Q: What does HISS give for the (100) surface of Ba3Au4 (Immm) (10.9 Å film) (remark: doubtful: it includes the strain energy of another functional's geometry)?
A: The surface energy γ is 0.63 J/m^2.

Task: estimate the PBEsol result for CsClF (I4/mmm).
Answer: formation enthalpy -1.89 eV per atom

Task: estimate the r²SCAN-L result for Li substituting for Pd (14-fold site) in Mg2Pd5P2 (P4/mmm) (1 in 20) (remark: doubtful: it includes the strain energy of another functional's geometry).
Answer: substitutional energy 0.20 eV

Q: What does HSE06 give for a thin (101)-oriented layer of Ra₂TeH₂ (~8 Å thick, indexed on the ordered crystal's axes, outermost H replaced by Cl)?
A: The theoretical min. direct gap is 2.802 eV.

Task: estimate the r2SCAN result for the (100) surface of YCo2Ge2 (I4/mmm) (3.9 Å film).
Answer: average nearest-neighbour interatomic distance 2.383 Å, geometric slab thickness excluding atomic radii 2.778 Å and minimum nearest-neighbour distance 2.320 Å

Task: estimate the HSEsol result for Ru₂Co₃Ni (11-20) (P3m1) (6.5 Å thick layer) (remark: doubtful: the cells may be in different spin or electronic states, so their differences needn't come from the stated change).
Answer: near-Fermi-level density of states (DOS, window half-width ≈ 0.2 eV) 0.355 states/eV per atom and spin polarization near the Fermi level 12.80 %

Q: What does HISS give for zinc diphosphide (ZnP₂) (Pna2₁)?
A: The theoretical energy gap is 2.53 eV.
Measurements on ZnP2 (black modification (type 2)) find a band gap of 1.6 eV (single crystal, 2 K, from C exciton series, E parallel to c).

Q: What does optPBE-vdW give for MoReS₄ (Pm) (remark: doubtful: it includes the strain energy of another functional's geometry)?
A: The formation enthalpy is -0.71 eV per atom.

Task: estimate the r2SCAN result for Cr substituting for Fe in Ta4FeCu (P4/mcc) (1 in 4).
Answer: near-Fermi-level density of states (DOS, window half-width ≈ 0.4 eV) 0.859 states/eV per atom, spin polarization near the Fermi level 7.24 %, total spin magnetic moment of the cell 3.865 μB and max. atomic spin moment m_s 1.555 μB

Task: estimate the rev-vdW-DF2 result for Cs₃PtO₄ (I4/mmm).
Answer: near-Fermi-level density of states (DOS, window half-width ≈ 0.4 eV) 0.952 states/eV per atom

Task: estimate the r²SCAN+D3(BJ)-ATM result for Ba₄SiCl₄ (110) (C2/m) (13.2 Å thick layer).
Answer: VBM depth below vacuum 2.73 eV

Q: What does r2SCAN give for S replacing P in Ti₄CP₂N (P-3m1) (1 in every 8 substituted)?
A: The lattice parameter a is 3.177 Å, the unit-cell edge length c is 11.30 Å, the mean dopant–neighbour distance over the 6 closest atoms is 2.502 Å and the change in average atomic volume is -0.142 %.

Q: What does HSE03 give for Y₃MnAl₃Si₂ (P-62m) (remark: not the ground state)?
A: The net magnetic moment μ is 0.34 μ_B/atom.

Q: What does PBEsol give for YAgSnPbS₄ (P2/m)?
A: The formation enthalpy is -0.88 eV per atom.

Task: estimate the HSE06 result for the (11-20) surface of InGaNAs (R3m) (5.6 Å film).
Answer: theoretical energy gap 0.91 eV

Task: estimate the PET-MAD-S 1.6 (machine-learned potential) result for a neutral B interstitial in Ba₃Mg₄Au₄ (Immm) (33 atoms per supercell, pure elements as reference).
Answer: energy of formation 1.65 eV

Task: estimate the LDA result for LiAuC₂ (P-6m2).
Answer: theoretical energy gap 1.47 eV

Q: What does HSE06 give for a (10-10) film of La3RuIn (about 13 Å thick (on the ordered crystal's own axes), with Lu for the outermost La)?
A: The theoretical energy gap is 0.00 eV.

Q: What does HSE06 give for Ba₂SrZr₂PbO₉ (P-3m1)?
A: The theoretical energy gap is 4.67 eV.

Task: estimate the vdW-DF3-opt1 result for B replacing N in Z phase (NbCrN) (1 in every 8 substituted) (remark: doubtful: it includes the strain energy of another functional's geometry).
Answer: substitutional energy 2.42 eV

Q: What does r2SCAN give for In₂AlGaSe₆ (P1)?
A: The polycrystalline shear wave velocity is 1.890 km/s and the Debye temperature from elastic wave velocities is 207.1 K.

Q: What does HSE06 give for Cd₅SSeTe₃ (010) (Cm) (8.9 Å thick layer)?
A: The conduction band minimum below the vacuum level is 3.76 eV.

Task: estimate the HSEsol result for CaMgAu₂ (11-20) (R-3m) (4.7 Å thick layer).
Answer: near-Fermi-level density of states (DOS, window half-width ≈ 0.2 eV) 0.376 states/eV per atom

Q: What does r2SCAN give for W₃Al₈ (100) (C2/m) (4.5 Å thick layer)?
A: The electron work function is 4.11 eV.